Computed values

[HSE06 on r2SCAN geometries] amorphous Ga-Zn-O with Ga:Zn = 2:1, H atom (of a hydroxyl; nearest O at 0.989 and 1.62 Å; its O has Ga at 1.88 Å (which has 5 O), Zn at 1.90 Å (4 O)) at interstitial H (charge +1; as a hydroxyl; nearest metals Ga at 2.4 Å, Zn at 2.5 Å, Zn at 2.6 Å, Ga at 2.7 Å and Ga at 3.0 Å) (remark: such values missed their lab check, which had only other elements; a learned potential made the glass; includes a lasting rearrangement of the glass): ²H NMR quadrupolar coupling parameter C_Q = 0.210 MHz, EFG tensor asymmetry = 0.08
[HSE06 on r2SCAN geometries] amorphous Ga-Zn-O with Ga:Zn = 1:2, H atom (neighbours Zn at 1.65 Å (which has 3 O), Zn at 1.66 Å (3 O); nearest O at 2.86 and 2.92 Å) at an O vacancy holding one H (charge +1; as H on metal; the missing O was bonded to 1 Ga and 3 Zn; nearest metals Zn at 1.8 Å, Zn at 1.9 Å, Zn at 2.8 Å, Ga at 3.0 Å and Zn at 3.2 Å) (remark: such values missed their lab check, which had only other elements; a learned potential made the glass; includes a lasting rearrangement of the glass; the sign means little, as η is near 1): ²H NMR quadrupolar coupling parameter C_Q = -0.048 MHz, EFG tensor asymmetry = 0.92
[LAK on r2SCAN geometries] amorphous In-Ga-Zn oxide (In:Ga:Zn = 1:4:1), H atom (neighbours Zn at 1.64 Å (which has 3 O), Ga at 1.83 Å (5 O); nearest O at 2.48 and 2.50 Å) at interstitial H (charge -1; as H on metal; nearest metals Zn at 1.6 Å, Ga at 1.8 Å, Ga at 2.4 Å, Ga at 2.8 Å and Ga at 2.9 Å) (remark: such values missed their lab check, which had only other elements; a learned potential made the glass; usually not the lowest form at this charge; includes a lasting rearrangement of the glass): ²H NMR quadrupolar coupling parameter C_Q = 0.048 MHz, EFG tensor asymmetry = 0.69